Calculated properties

[PBEsol at r2SCAN's lattice] quartz (silica) (#154), O self-interstitial (O_i), defect charge -1, C1 point symmetry: bond length O-Si (the shortest at the defect) = 1.712 Å